{"formula": "hafnon (HfSiO4)", "case": "P–P complex (PSi–PSi), defect charge 0, C1 point symmetry", "xc": "RPBE at r²SCAN's lattice", "remark": "the structure may be metastable in r2SCAN", "mean bond length d_P–O over 4 bonds of the defect P that forms the shortest single P–O contact [Å]": 1.549, "mean P–O distance over 3 neighbors of the defect P with the longer nearest-O distance [Å]": 1.595}